Calculated properties

rev-vdW-DF2 predicts that the surface reaction AlI2* + NiCl2* ⟶ AlClI2* + NiCl* on the Al-terminated Ni2Al3(10-11) slab (remark: this method puts whole depositions too far uphill) has a ΔEr (each adsorbed species calculated separately) of -0.33 eV.

r2SCAN-D4/SMD//B3LYP-D4 gives neutral Si–O bond hydrolysis in Si(OH)2F–OSi(OH)3 (SiO2 cluster model) in water (+6 explicit H2O, pure H2O, associative) (remark: this method missed its lab check; the change with temperature is unreliable) a decadic logarithm of the Eyring–Polanyi rate per bond in s⁻¹ at 80 °C in neat water of 5.8 and a decadic logarithm of the Eyring–Polanyi rate per bond in s⁻¹ at 160 °C in neat water of 5.4.

HSE06 on r2SCAN geometries predicts that an O atom (bonded to 3 Ga; 2.84 Å from the defect) at interstitial H (charge -1; as H on metal; nearest metals Ga at 1.7 Å, In at 2.2 Å, Ga at 2.8 Å, Zn at 2.9 Å and In at 3.0 Å) in amorphous indium gallium zinc oxide with an atomic ratio of In:Ga:Zn = 2:3:1 (remark: such values missed their lab check; a learned potential made the glass; usually not the lowest form at this charge; includes a lasting rearrangement of the glass) has a ¹⁷O quadrupole coupling C_Q (eQV_zz/h) of 5.29 MHz.

RPBE//rev-vdW-DF2 predicts that HCOOH(ads) → COOH(ads) + H(ads) on Me-amd-precovered (2.5 nm⁻²) Ir(111) (1.61 nm² cell, Me-amd: N,N'-dimethylacetamidinate) has an activation energy from the adsorbed reactant of 0.98 eV and a reverse activation energy relative to the separately adsorbed products of 0.84 eV.

HSE06 (partly with r2SCAN force constants) + T-matrix and Boltzmann transport gives As on Mg's site in MgO in Fm-3m (neutral, 1 unpaired electron, 1e20 defects/cm³) (remark: the same calculation in r2SCAN missed its lab check; leaves out scattering by the defect's spin or reorientation) a lattice thermal conductivity at 300 K with defect scattering from the mass difference only of 46.2 W m-1 K-1 and a lattice thermal conductivity κL at 300 K including only the force-constant perturbation of the defect of 40.1 W m-1 K-1.

DFT (PBEsol) predicts that antipolar orthorhombic Pbca Hf0.5Zr0.5O2 with a barium cation fraction of 3.12% and a compensating oxygen-vacancy concentration of 1.56% of O sites (+2% biaxial strain relative to the polar phase's (001) plane, lowest-energy orientation for this phase, one Zr16Hf15BaO63 SQS cell) (remark: not checked against measurements) has a shortest edge length of the pseudo-cubic unit cell of 4.945 Å, a second-longest pseudocubic lattice parameter of 5.138 Å and a longest pseudocubic lattice constant of 5.368 Å.

HISS predicts that an O vacancy with 2 H atoms added near the interface between amorphous Al2O3 and β-Ga2O3(-201) (3.1 Å into the a-Al2O3 from interface 1) (remark: one site in one model; a lower structure may be missing; its depth differs with its charge; not checked against measurements) has a −ΔE for the capture of 2 free H atoms, with q = +2 before and after capture of 4.68 eV and a binding energy (positive if bound) relative to 2 free H atoms (Fermi level at the CBM of β-Ga2O3) of 4.68 eV.

HSE06 hybrid DFT gives Pd migration by the interstitial mechanism in wurtzite ZnO in P63mc (path: the lowest for long-range travel within one plane, charge +1) (remark: a rival form or path lies close; the supercell may bias an open shell's anisotropy; not checked against measurements) a strain derivative of the migration barrier for biaxial strain in the (001) plane (tensile positive) of -62 meV/%, a lower limit over orientations of the slope of hopping barrier versus tensile strain, uniaxial loading along [100] of -40 meV/% and a max. dE_m/dε over orientations (uniaxial stress ∥ [100], tensile ε > 0) of 28 meV/%.